Compound, Symmetry, System, Theory, Remark, Result
adsorbate-free Ru(0001), -, "surface Ru atom (bonded to 2 H and 9 Ru; level with the adsorbate-free surface's top heavy atom) beside the adsorbed product of the step SiH2* → SiH* + H* (earlier: SiH4 dissociates at its bond to H, then the fragment gives H to the face), adsorbed at a surface density of 0.99 × 10¹⁴ per cm²", PBEsol ΔSCF on r2SCAN+rVV10 geometries, "its lab check passed, but had no case like this; one H had left the Si atom beforehand, which the equation doesn't show; the product may have lower forms", "core-level Ru 3d5/2 binding energy (from the Fermi level, calibrated to one measured line) 279.74 eV; core-level Ru 3d5/2 binding-energy shift (relative to the substrate's own line) -0.25 eV"
isolated neutral Na–Ge diatomic system, -, lowest-energy electronic solution found, scalar-relativistic r2SCAN, -, energy of the next electron configuration found above the lowest (1 Å apart) 0.09 eV; energy of the next electron configuration found above the lowest (1.1 Å apart) 0.04 eV; energy of the next electron configuration found above the lowest (1.2 Å apart) 0.01 eV; energy of the next electron configuration found above the lowest (1.3 Å apart) 0.05 eV; energy of the next electron configuration found above the lowest (1.4 Å apart) 0.15 eV; energy of the next electron configuration found above the lowest (1.5 Å apart) 0.30 eV
Al, "Fm3̄m, #225", Cr_Al at the (111) intrinsic stacking fault, r2SCAN meta-GGA, this method missed its lab check; the reference site may not be converged, change in the fault energy per 1% of sites (estimated for a dilute random solution) 1.1 mJ/m²
antimony-doped SnO₂ (space group P42/mnm) with 4.17% of the tin substituted (1.1×10²¹ dopant atoms/cm³), -, "periodic charge-neutral doping, pristine r2SCAN lattice constants, SOC not included", LAK on r2SCAN geometries, not checked against measurements, theoretical band gap of the undoped host 2.197 eV
clean molybdenum (110) surface, -, "reaction MoCl5 → MoCl4* + Cl* at a full inhibitor layer of 1-hexene (bound by BuCHCH2 → C6H11* + ½ H2; 0.7 per nm²), 1.54 nm² surface unit cell, gas-phase pressure of 10 Pa", transition-state theory on rev-vdW-DF2//r2SCAN+rVV10, not checked against measurements; an upper limit; with estimated vibrations, log10 of the reaction probability per collision (400 °C) 0.0
"thermal ALD of NiSi on Ni/Si-terminated NiSi(111) from Ni(CH2CHCH2)Cp, then Si2Cl6, then H2", -, "doses: 10 Pa for 2 s then 100 Pa for 10 s then 100 Pa for 10 s, with 5 s purges", a mean-field microkinetic model on rev-vdW-DF2 (worse than guessing on published processes), "this model missed its lab check; the model has no sink for the precursor's carbon, so any that stays limits growth; self-limited growth, off the film's composition, with solid C favoured", net Ni growth per cycle (400 °C) 0.22 atoms/nm²; net Si growth per cycle (400 °C) 0.12 atoms/nm²
near-interface Ga dangling bond with three N back-bonds at Si₃N₄ on both polar faces of GaN, -, "0.6 Å into the GaN from interface 1, the Ga face, (0001), of GaN against Si3N4, total charge 0, reaction: Ga-H + H′2 → Ga-H′ + HH′", HSE06 + transition-state theory with a kT/h prefactor, one path at one site in one model; not checked against measurements, log10 of the zero-point-corrected forward rate per second (at 125 °C) -0.6; log10 of the zero-point-corrected forward rate per second (at 400 °C) 5.2; log10 of the zero-point-corrected reverse rate per second (at 125 °C) -0.6; log10 of the zero-point-corrected reverse rate per second (at 400 °C) 5.2
CuAl2, I4/mcm, 0.2 at.% excess Cu, RPBE + dilute-defect thermodynamics, the same calculation in r2SCAN missed its lab check on diffusion in compounds, "effective activation energy at 300 °C of diffusion by the Al vacancy, formation plus migration (in the basal plane) 1.49 eV; effective activation energy at 300 °C of diffusion by the Cu vacancy, formation plus migration (in the basal plane) 2.33 eV; effective activation energy at 300 °C of diffusion by the Al antisite-vacancy pair, formation plus migration (in the basal plane) 3.56 eV; effective activation energy at 300 °C of diffusion by the Al interstitial, formation plus migration (in the basal plane) 2.16 eV; effective activation energy at 300 °C of diffusion by the Cu interstitial, formation plus migration (in the basal plane) 1.71 eV"